Computed values

According to r2SCAN, Ba on Hf's site next to a vacancy of O in monoclinic HfO2 (P21/c) (charge -2, on the O site with 3 Hf at 2.04 to 2.14 Å) (remark: the vacancy's electrons may be shared out unevenly) has a QTAIM charge of a single O atom 2.5 Å away from the defect centre of -1.29 e, a QTAIM charge of a single Hf atom 2.6 Å away from the defect centre of 2.20 e, an O Bader charge (mean of 2 atoms, 2.7 Å from defect centre) of -1.31 e, a QTAIM charge of a single Hf atom 2.7 Å away from the defect centre of 2.02 e, an O Bader charge (mean of 2 atoms, 2.8 Å from defect centre) of -1.33 e and a QTAIM charge of a single O atom 2.9 Å away from the defect centre of -1.33 e.
According to harmonic transition-state theory on r2SCAN+rVV10//rev-vdW-DF2, the reaction Si3H8* → SiH3SiH2* + SiH3* on Ru/Si-terminated CsCl-type RuSi(110) precovered with 3.1 PF3 per nm² (slab cell with a surface area of 0.97 nm²) (remark: the same calculation in rev-vdW-DF2 missed its lab check on clean surfaces' barriers; the saddle has no imaginary mode on a rigid slab; the barrier may be too low, as DFT didn't follow the whole path) has a log₁₀ of the reaction probability per gas-surface collision at 300 °C, without blocking by the layer of 0.0.
According to transition-state theory with Eckart tunneling on PW6B95-D3(BJ)//ωB97X-D3(BJ), the Ga(CH3CH)(C2H5)2 + HBr abstraction channel of the gas-phase Br + Ga(C2H5)3 reaction (remark: a lower saddle may exist; the pair may be trapped as a complex) has a log10 k_HPL at 100 °C (k in cm³/molecule/s) of -13.1, a log10 k_HPL at 200 °C (k in cm³/molecule/s) of -12.6, a log10 k_HPL at 300 °C (k in cm³/molecule/s) of -12.3 and a log10 k_HPL at 400 °C (k in cm³/molecule/s) of -12.0.
At the r2SCAN level, the gallium–vacancy complex (Ga_In–v_In) in bixbyite indium oxide (Ia-3, #206) (6-fold O-coordinated In site (mean distance 2.19 Å) and 6-fold O-coordinated In site (mean distance 2.19 Å), total magnetic moment 0 μB for q = -1 and 1 μB for q = -2, metastable configuration for q = -1) (remark: one charge is never the lowest (negative U); this method missed its lab check) shows a (2-/-) thermodynamic transition level above the valence band edge of 1.18 eV and a (2-/-) thermodynamic transition level below the conduction band edge of 0.48 eV.
At the r2SCAN level, H_i point defect near the interface of a-Y2O3 on a-SiO2 (on the a-Y2O3 side, 3.7 Å from interface 1, bonds: 1 O at charge +1, 3 Y at charge -1) (remark: one site in one model; shallow levels aren't counted; includes a wider rearrangement of the stack; its depth differs with its charge) shows a q(EF = E_VBM), a-Y2O3 of 1 e and a stable charge q with the Fermi energy at the amorphous Y2O3 conduction-band edge of -1 e.
At the LAK on r2SCAN geometries level, an O atom (neighbours Zn at 1.93 Å (which has 4 O), Zn at 1.96 Å (4 O), In at 2.16 Å (6 O), Zn at 2.28 Å (5 O); 3.98 Å from the defect) at an O vacancy (charge 0; the missing O was bonded to 1 In and 3 Zn; nearest metals Zn at 1.5 Å, Zn at 1.7 Å, Zn at 1.8 Å, In at 2.8 Å and In at 2.9 Å) in a-In-Zn-O (cation ratio In:Zn = 1:2) (remark: such values missed their lab check; a learned potential made the glass) shows a ¹⁷O QCC (C_Q) of 1.79 MHz and an electric field gradient asymmetry parameter of 0.25.
At the CCSD(T)//ωB97X-D3(BJ) level, the Co(CO)3 + NO dissociation channel of the isolated Co(CO)3(NO) molecule (remark: not checked against measurements; some of this molecule's thresholds have a large triples correction; spin-contaminated) shows a bond dissociation energy D_0 of 2.27 eV.
At the r2SCAN ΔSCF on r2SCAN+rVV10 geometries level, a C atom (in C5H5; bonded to H and 2 C, and to Ti of the surface; one of 2 alike) of reacted NiCp2 (split into C5H5Ni (on N) and C5H5 (on Ti)) on bare TiN(100) (coverage 0.86 per nm²) (remark: not checked against measurements; other products may be lower) shows a shift in C 1s core ionisation energy (binding energy plus adsorbate-free surface work function) relative to carbon attached to 4 H in CH4 gas of -4.04 eV, a carbon 1s chemical shift (initial-state part, relative to carbon bonded to 4 H in CH4 vapour, after adding the work function of the surface without adsorbates) of -0.54 eV and a final-state (FS) term of the C 1s CLS (ref. C bound to 4 H in CH4 gas, adsorbate-free surface WF added) of -3.50 eV.
According to HSE06, C on Si's site with added H near the interface of pseudomorphic Si0.75Ge0.25 on Si(001) (3.4 Å from interface 1 on the Si0.75Ge0.25 side) (remark: one site in one model; one charge is only metastable; this method missed its lab check) has an energy of the +1/0 transition level relative to the valence-band edge of Si0.75Ge0.25 of -0.04 eV.
According to PBEsol, the band of the rock of CH3 bonded to C (mixed with the twist of CH2 bonded to C and Ir; twist of CH2 bonded to C and Zn; the highest in wavenumber of 3 such; 2 modes per cell) at the reacting site before the step ZnEt* → Zn* + Et* (earlier: ZnEt2 dissociates at its bond to Et) on bare Ir(111) (1.0 nm² cell) (remark: such values missed their lab check in r2SCAN+rVV10) has an intensity-weighted mean harmonic frequency of 1178 1/cm.
At the optB88-vdW//rev-vdW-DF2 level, CH3OH* → CH3* + OH* on C6H6-precovered Mo(110) (1.7 C6H6/nm²) (slab cell with a surface area of 1.75 nm²) (remark: not checked against measurements) shows a ΔE_rxn (species adsorbed separately) of -1.79 eV.
According to HSE06 on r2SCAN geometries, a Zn atom (bonded to 4 O; 2.40 Å from the defect) at interstitial H (charge -1; as a hydroxyl; nearest metals Zn at 2.3 Å, Zn at 2.4 Å, Zn at 2.5 Å, In at 2.5 Å and Zn at 2.8 Å) in amorphous In-Ga-Zn-O (In:Ga:Zn = 5:1:6) (remark: such values missed their lab check; a learned potential made the glass; it may ionize in a larger cell; metals trap two of the electrons, and in HSE06 such forms are almost never as stable as charge +1) has a QCC C_Q for Zn-67 of 16.5 MHz.
At the rev-vdW-DF2 level, Si2H6 on Cl/Ru(0001) at an Cl precoverage of 5.9 atoms/nm² (slab cell with a surface area of 1.02 nm²) (remark: an adsorbate has partly split; it may split as it lands) shows an adsorbate net charge from Bader charge analysis of 0.58 e, a work-function difference between the surface with and without the adsorbate of 0.27 eV and a highest harmonic wavenumber of the adsorbate of 2167 1/cm.
According to HSE06 on r2SCAN+rVV10 geometries, antipolar orthorhombic (Pbca) HfO2 with Y on 6.25% of the cation sites and compensating vacancies on 1.56% of the O sites (clamped to the polar phase's (001) plane at +3% biaxial strain, in its own lowest orientation, one quasi-random Hf30Y2O63 cell) (remark: not checked against measurements) has a theoretical VBM–CBM gap (counting any defect levels) of 5.4 eV.
According to HISS + one-dimensional multiphonon theory with HSE06 coupling, a nitrogen substitutional on oxygen (N_O) in rutile germanium dioxide (overall spin moment 1 μB when the defect charge is 0, 0 μB when it is -1) (remark: other routes probably dominate; such values missed their lab check badly, and real capture can be far faster) has a direct NMP hole capture cross section, 300 K, charge state -1 of 3.7e-18 cm².
According to HSE06 ΔSCF, an O atom (bonded to 1 Si at 1.55 Å; 0.0 Å from the defect's centre; 0.8 Å into the amorphous SiO2 from the interface) at an O dangling bond (backed by one Si) (charge -1; 0.8 Å into the amorphous SiO2 from the interface) in a stack of SiO2 on Si(111) (model 2) (remark: atoms' shifts narrowly missed their lab check; one small model of the interface) has a defect-induced shift in the O 1s binding energy of the same atom of -4.41 eV.
According to HSE06 ΔSCF on r2SCAN+rVV10 geometries, a C atom (in C6H18N3Zr; bonded to 3 H and N; one of 2 alike) of the adsorbed product of the step O-Zr(NEtMe)3* + NH3 → O-Zr(NH2)(NEtMe)2* + HNEtMe (earlier: Zr(NEtMe)4 binds at O-H and loses NEtMe as HNEtMe) on hydroxylated α-cristobalite SiO2(101) (single silanols, 4.9 OH/nm²) (surface coverage 0.61 nm⁻²) (remark: not checked against measurements; the product may have lower forms) has a shift in C 1s binding energy from C bonded to 3 H and N in gas-phase Zr(NEtMe)4 (mean over 4 atoms) of 0.00 eV.
According to TASK on r2SCAN geometries, bulk CdTe (F-43m) in which 3.12% of the cadmium sites are occupied by lithium (impurity density 4.5×10²⁰ cm⁻³) (neutral dopant repeated periodically, cell clamped at the dopant-free r2SCAN+rVV10 lattice, SO coupling ignored) (remark: the same calculation in HSE06 missed its lab check) has an increase in the optical absorption threshold energy of 0.302 eV, a m*_opt (holes) of 0.641 m_e and an unscreened plasma frequency of 0.985 eV.
According to LAK on r2SCAN geometries, an O atom (bonded to 3 Ga; 3.64 Å from the defect) at interstitial H (charge -1; as H on metal; nearest metals Ga at 1.7 Å, Ga at 1.8 Å, Ga at 2.6 Å, Ga at 2.9 Å and Ga at 3.2 Å) in a-Ga2O3 (remark: such values missed their lab check; a learned potential made the glass; usually not the lowest form at this charge) has a ¹⁷O QCC (C_Q) of 3.16 MHz.
According to HSE06, the C vacancy (V_C) near the SiO2/4H-SiC(11-20) interface (0.7 Å into the 4H-SiC from interface 1, at a site bonded to 4 Si, Fermi level at the VBM of 4H-SiC, against graphite) (remark: one site in one model; the defect moves or rebonds away from this site; includes a wider rearrangement of the stack; not checked against measurements) has a defect formation energy E_f for q = 0 of 2.44 eV.
At the r2SCAN level, the boron–gallium complex (B_Ga–Ga_i) in wurtzite gallium nitride (minimum-energy configuration at every charge state) (remark: not checked against measurements) shows a lowest eigenvalue of the elastic dipole tensor in charge state 0 (positive for lattice expansion) of 16.2 eV, a median of the three elastic dipole tensor eigenvalues for the defect with charge 0 (positive when the crystal tends to expand) of 18.6 eV and a maximum eigenvalue of the elastic dipole tensor Pij for q = 0 (positive = expansive) of 23.3 eV.
At the LAK with a full core hole on r2SCAN geometries level, an O atom (neighbours Ga at 1.93 Å (which has 4 O), Ga at 1.97 Å (4 O), Zn at 2.05 Å (4 O), Ga at 2.08 Å (4 O); 2.69 Å from the defect) at an O vacancy (charge +2; the missing O was bonded to 2 Ga and 2 Zn; nearest metals Ga at 2.1 Å, Zn at 2.4 Å, Zn at 2.8 Å, Ga at 3.0 Å and Zn at 3.4 Å) in amorphous Ga-Zn oxide (Ga:Zn = 1:2) (1 eV broadening, energy scale calibrated to ZnO's measured peak) (remark: not checked against measurements; a learned potential made the glass; includes a lasting rearrangement of the glass) shows a X-ray absorption cross-section σ at O K-edge peak 1 of 3 of 1.43 Mb, an O K-edge XANES peak height (absolute cross section, 2nd of 3 peaks) of 1.17 Mb and an absolute height of the 3rd of 3 oxygen K-edge absorption peaks of 0.41 Mb.
According to rev-vdW-DF2, RuCp2 adsorbed on Al-terminated RuAl(100) precovered with 6.2 CH3 per nm² (slab cell with a surface area of 1.61 nm²) has a largest Ru-C bond length inside the adsorbate of 2.19 angstrom and a longest C-C bond length in the adsorbate of 1.45 angstrom.
At the RPBE//rev-vdW-DF2 level, the elementary reaction Al(CH3)3* → Al(CH3)2* + CH3* on the Al-terminated (001) surface of θ-phase CuAl2 with iodine preadsorbed at 6.8 atoms/nm² (slab cell with a surface area of 1.46 nm²) (remark: this method puts whole depositions too far uphill; the surface itself rearranges) shows a ΔE_rxn (species adsorbed separately) of 0.46 eV.
At the PBEsol level, wurtzite AlN with Mg on 8.33% of the cation sites and Ti on 8.33% of the cation sites ((0001) film at +3% biaxial strain, one quasi-random Al40Mg4Ti4N48 cell) (remark: the same calculation in HSE06 missed its lab check) shows a theoretical VBM–CBM gap (counting any defect levels) of 1.8 eV.
At the DD-PBE0 on HSE06 geometries level, the nitrogen–strontium complex (N_O–Sr_Hf) in ordered Hf0.5Zr0.5O2 (Pc, #7) (polar orthorhombic phase, Hf and Zr in alternate (001) planes, charge 0, spin 1/2, on the O site with 2 Hf and 1 Zr at a mean 2.11 Å, about C1 symmetry, nucleus: Zr with 6 O at 1.99 to 2.26 Å and 1 N at 2.19 Å, 2.19 Å from the atom with the most spin) (remark: the isotropic part is numerically unsure by about 3 MHz; the isotropic part lacks core polarization) shows an a_iso(⁹¹Zr) of 8.11 MHz.
According to ωB97X-D3(BJ), the gas-phase proton-transfer reaction Hf(OH)3Cl + H2O → Hf(OH)4 + HCl has a bond length r(Hf–Cl) (reactant 1, reacting bond) of 2.37 angstrom, a Mayer bond order (MBO) of the reactive Hf–Cl bond in the first reactant of 0.99, a first reactant's Hirshfeld charge on hafnium of 0.83 e, a length of the reacting H–O bond in the second reactant of 0.96 angstrom and a Mayer bond order of the second reactant's reacting hydrogen–oxygen bond of 1.00.
At the transition-state theory on HSE06-D3(BJ)//r2SCAN+rVV10 level, the etch step (*Ge)2(*GeH)GeH + N2O(g) → (*Ge)2GeH-O-*GeH + N2(g) (N2O inserting O into the Ge-Ge dimer bond) on H-terminated Ge(100)-(2×1) (one H per dimer atom) (A_cell = 1.28 nm²) (remark: r2SCAN+rVV10 missed its lab check on barriers; a lower path may exist) shows a log10 of the rate of passage through the TS in s⁻¹ per free site from the gas-phase reactant at 1 Torr and 25 °C of -25.9, a log10 of the rate of passage through the TS in s⁻¹ per free site from the gas-phase reactant at 1 Torr and 250 °C of -13.5, a log10 of the rate of passage through the TS in s⁻¹ per free site from the gas-phase reactant at 1 Torr and 600 °C of -6.8, a log10 k (k in s⁻¹, reaction from the adsorbed state, 25 °C) of -19.0 and a log10 k (k in s⁻¹, reaction from the adsorbed state, 250 °C) of -5.8.
At the rev-vdW-DF2 level, the reaction HN(CH3)2* → N(CH3)2* + H* on Ni/Si-terminated NiSi(010) (axes b < a < c) (remark: not checked against measurements) shows a ΔE_rxn (species adsorbed separately) of -0.21 eV.
According to r2SCAN molecular dynamics, the recoil ejection of CuBr from the surface of copper (111) (clean starting surface, added bromine coverage 6.1 nm⁻²) (outward normal recoil on the CuBr moiety as a whole, bridging ligands shared with neighbours included, surface coordination 9 Cu-Cu/2 Br-Cu, Cu 2.03 Å down from the highest atom, 0.66 nm² surface cell, 0 K, 6.232 eV, one trajectory) has a force pulling the CuBr fragment back toward the surface at 160.56 fs of 0.62 eV/Å, a force pulling the CuBr fragment back toward the surface at 195.42 fs of 0.59 eV/Å, a force pulling the CuBr fragment back toward the surface at 228.86 fs of 0.59 eV/Å, a force pulling the CuBr fragment back toward the surface at 269.75 fs of 0.84 eV/Å, a force pulling the CuBr fragment back toward the surface at 311.6 fs of 0.56 eV/Å and a force pulling the CuBr fragment back toward the surface at 371.39 fs of 0.13 eV/Å.
At the RPBE on r2SCAN geometries level, vacancy-mediated bismuth diffusion in hafnium nitride (Fm-3m, #225) (substitutional on the Hf site, paired with V_Hf) (remark: not checked against measurements) shows a solute–vacancy binding enthalpy at 0 K (positive when the pair is bound) of 0.31 eV.
According to HSE06, a molybdenum substitutional on titanium (Mo_Ti) in rutile titanium dioxide (M_tot = 2 μ_B at q = 0, M_tot = 3 μ_B at q = -1, metastable state at q = 0) (remark: depends on the cell's size) has a (-/0) thermodynamic transition level above the valence band edge of 2.77 eV and a (-/0) thermodynamic transition level below the conduction band edge of 0.64 eV.